Formula & Space group & System & Theory & Remark & Result \\
\hline
CuAl$_2$ (copper dialuminide) & I4/mcm, #140 & N_i–N_i defect pair, θ structure, 96-site supercell, solute spacing 4.37 Å, coordination shells sharing no host atom, 4 Al around each N & PBEsol on rescaled r2SCAN geometries & not checked against measurements & pair binding energy (positive when binding is favorable) -0.025 eV \\
one bismuth atom on an unsupported 1H-phase WSe$_2$ monolayer with one selenium vacancy on the upper side & - & - & r2SCAN+rVV10 & this method missed its lab check & E$_b$ at the lowest-energy site, relative to the free atom (positive = bound) 2.84 eV; transition-state energy relative to the isolated atom, for passage through the sheet 4.84 eV; adsorption energy at the most stable site relative to bulk Bi, negative if more stable than the bulk -0.30 eV; E$_f$ of the penetration transition state (μ_Bi = bulk Bi) 7.39 eV; ΔE at the most stable site, relative to an adatom on the defect-free sheet -2.55 eV; energy relative to an adatom on the pristine sheet at the transition state for passing through 5.13 eV \\